Simulation summary

Calculations on ScGa2(103) [Imma, No. 74] with r²SCAN yield a work function Φ of 4.22 eV.